## wurtzite gallium(III) nitride, Fe–vacancy defect pair (Fe_Ga–Va_N), net magnetization 5 μB (q = +3), 4 μB (q = +2), metastable geometry for q = +2
DD-r²SCAN results
remark: such values missed their lab check
lattice relaxation energy in charge state +3, starting from the relaxed structure of charge state +2: 0.79 eV
mean number of phonons emitted (Huang–Rhys factor) on relaxing in charge state +3 from the charge +2 geometry: 35
effective mode energy in charge state +3, one-dimensional +3/+2 configuration coordinate: 20 meV
lattice relaxation energy in charge state +2, starting from the relaxed structure of charge state +3: 1.13 eV
mean number of phonons emitted (Huang–Rhys factor) on relaxing in charge state +2 from the charge +3 geometry: 50
effective mode energy in charge state +2, one-dimensional +3/+2 configuration coordinate: 21 meV

## beta-trisilicon tetranitride, C–Ge defect pair (C_Si–Ge_Si), net magnetization 1 μB (q = +1), 0 μB (q = 0), metastable geometry for q = 0
DD-r²SCAN results
remark: such values missed their lab check
lattice relaxation energy in charge state 0, starting from the relaxed structure of charge state +1: 1.51 eV

## corundum (aluminium oxide), substitutional Tc on the Al site (Tc_Al), total magnetic moment 1 μB for q = -1 and 0 μB for q = -2
r2SCAN results
remark: a lower electronic state was found; such values missed their lab check
lattice relaxation energy in charge state -1, starting from the relaxed structure of charge state -2: 1.27 eV
mean number of phonons emitted (Huang–Rhys factor) on relaxing in charge state -1 from the charge -2 geometry: 20
effective mode energy in charge state -1, one-dimensional -1/-2 configuration coordinate: 54 meV
lattice relaxation energy in charge state -2, starting from the relaxed structure of charge state -1: 1.18 eV
mean number of phonons emitted (Huang–Rhys factor) on relaxing in charge state -2 from the charge -1 geometry: 19
effective mode energy in charge state -2, one-dimensional -1/-2 configuration coordinate: 53 meV

## monoclinic HfO2 in P21/c, W on Hf's site next to a vacancy of O, on the O site with 3 Hf neighbours at a mean 2.08 Å, net spin 2 μB at charge -2 and 1 μB at charge -3
r2SCAN results
remark: the spin is unsure; such values missed their lab check
lattice relaxation energy in charge state -2, starting from the relaxed structure of charge state -3: 0.72 eV
mean number of phonons emitted (Huang–Rhys factor) on relaxing in charge state -2 from the charge -3 geometry: 20
effective mode energy in charge state -2, one-dimensional -2/-3 configuration coordinate: 26 meV
lattice relaxation energy in charge state -3, starting from the relaxed structure of charge state -2: 0.69 eV
mean number of phonons emitted (Huang–Rhys factor) on relaxing in charge state -3 from the charge -2 geometry: 19
effective mode energy in charge state -3, one-dimensional -2/-3 configuration coordinate: 27 meV

## zinc-blende GaAs in F-43m, Sn on Ga's site next to a vacancy of As, net spin 0 μB at charge 0 and 1 μB at charge -1
HSE06 results
remark: the same atoms are lower as another defect; such values missed their lab check
lattice relaxation energy in charge state 0, starting from the relaxed structure of charge state -1: 0.30 eV
mean number of phonons emitted (Huang–Rhys factor) on relaxing in charge state 0 from the charge -1 geometry: 27
effective mode energy in charge state 0, one-dimensional 0/-1 configuration coordinate: 11 meV
lattice relaxation energy in charge state -1, starting from the relaxed structure of charge state 0: 0.47 eV
mean number of phonons emitted (Huang–Rhys factor) on relaxing in charge state -1 from the charge 0 geometry: 38
effective mode energy in charge state -1, one-dimensional 0/-1 configuration coordinate: 12 meV

## α-quartz germanium oxide in P3121, substitutional S on the O site (S_O), net magnetization 0 μB (q = +2), 1 μB (q = +1), metastable geometry for q = +1
r2SCAN results
remark: it has rearranged away from the named sites; the same atoms are lower as another defect; such values missed their lab check
lattice relaxation energy in charge state +2, starting from the relaxed structure of charge state +1: 1.50 eV
mean number of phonons emitted (Huang–Rhys factor) on relaxing in charge state +2 from the charge +1 geometry: 81
effective mode energy in charge state +2, one-dimensional +2/+1 configuration coordinate: 16 meV
lattice relaxation energy in charge state +1, starting from the relaxed structure of charge state +2: 1.46 eV
mean number of phonons emitted (Huang–Rhys factor) on relaxing in charge state +1 from the charge +2 geometry: 89
effective mode energy in charge state +1, one-dimensional +2/+1 configuration coordinate: 14 meV

## α-quartz SiO2 in P3221, P on Si's site next to interstitial H, net spin 0 μB at charge 0 and 1 μB at charge -1
r2SCAN results
remark: one charge is never the lowest (negative U); such values missed their lab check
lattice relaxation energy in charge state 0, starting from the relaxed structure of charge state -1: 2.28 eV

## β-gallia, S–vacancy defect pair (S_O–Va_Ga), on the 4-fold O-coordinated Ga site (mean Ga–O 1.84 Å) and the 4-fold Ga-coordinated O site (mean O–Ga 2.01 Å), magnetic moment 1 μB in the +2 charge state and 0 μB in the +1 state, metastable configuration for charges +2 and +1
HISS results
remark: it has rearranged away from the named sites; one charge is never the lowest (negative U); the same atoms are lower as another defect; such values missed their lab check
lattice relaxation energy in charge state +2, starting from the relaxed structure of charge state +1: 1.35 eV
mean number of phonons emitted (Huang–Rhys factor) on relaxing in charge state +2 from the charge +1 geometry: 37
effective mode energy in charge state +2, one-dimensional +2/+1 configuration coordinate: 32 meV
lattice relaxation energy in charge state +1, starting from the relaxed structure of charge state +2: 1.48 eV
mean number of phonons emitted (Huang–Rhys factor) on relaxing in charge state +1 from the charge +2 geometry: 37
effective mode energy in charge state +1, one-dimensional +2/+1 configuration coordinate: 35 meV

## anatase titania in I41/amd, vacant Ti site (Va_Ti), net magnetization 1 μB (q = -1), 0 μB (q = -2), metastable geometry for q = -2
HISS results
remark: one charge is never the lowest (negative U); such values missed their lab check
lattice relaxation energy in charge state -1, starting from the relaxed structure of charge state -2: 1.72 eV
mean number of phonons emitted (Huang–Rhys factor) on relaxing in charge state -1 from the charge -2 geometry: 30
effective mode energy in charge state -1, one-dimensional -1/-2 configuration coordinate: 53 meV
lattice relaxation energy in charge state -2, starting from the relaxed structure of charge state -1: 1.66 eV
mean number of phonons emitted (Huang–Rhys factor) on relaxing in charge state -2 from the charge -1 geometry: 27
effective mode energy in charge state -2, one-dimensional -1/-2 configuration coordinate: 58 meV

## HfZrO4 (hafnium zirconate) in Pc, oxygen divacancy (Va_O–Va_O), O site with Hf×2, Zr×2 at ⟨d⟩ = 2.19 Å plus O site with Hf×2, Zr×2 at ⟨d⟩ = 2.19 Å, spin moment 1 μB at q = -1, 0 μB at q = -2, metastable configuration for q = -2
HISS results
remark: one charge is never the lowest (negative U); such values missed their lab check
lattice relaxation energy in charge state -1, starting from the relaxed structure of charge state -2: 0.70 eV
mean number of phonons emitted (Huang–Rhys factor) on relaxing in charge state -1 from the charge -2 geometry: 18
effective mode energy in charge state -1, one-dimensional -1/-2 configuration coordinate: 28 meV
lattice relaxation energy in charge state -2, starting from the relaxed structure of charge state -1: 0.68 eV
mean number of phonons emitted (Huang–Rhys factor) on relaxing in charge state -2 from the charge -1 geometry: 18
effective mode energy in charge state -2, one-dimensional -1/-2 configuration coordinate: 28 meV

## hexagonal lanthanum(III) oxide in P-3m1, substitutional Ge on the La site (Ge_La), total magnetic moment 0 μB for q = +1 and 1 μB for q = 0
r2SCAN results
remark: one charge is never the lowest (negative U); from an extrapolated curve; such values missed their lab check
lattice relaxation energy in charge state 0, starting from the relaxed structure of charge state +1: 1.44 eV
mean number of phonons emitted (Huang–Rhys factor) on relaxing in charge state 0 from the charge +1 geometry: 43

## diamond cubic elemental silicon in Fd-3m, Pt–F defect pair (Pt_Si–F_i), net magnetization 0 μB (q = +1), 1 μB (q = 0), metastable geometry for q = 0
HISS results
remark: it has rearranged away from the named sites; such values missed their lab check
lattice relaxation energy in charge state +1, starting from the relaxed structure of charge state 0: 0.10 eV
mean number of phonons emitted (Huang–Rhys factor) on relaxing in charge state +1 from the charge 0 geometry: 6.5
effective mode energy in charge state +1, one-dimensional +1/0 configuration coordinate: 15 meV
lattice relaxation energy in charge state 0, starting from the relaxed structure of charge state +1: 0.09 eV
mean number of phonons emitted (Huang–Rhys factor) on relaxing in charge state 0 from the charge +1 geometry: 6.1
effective mode energy in charge state 0, one-dimensional +1/0 configuration coordinate: 15 meV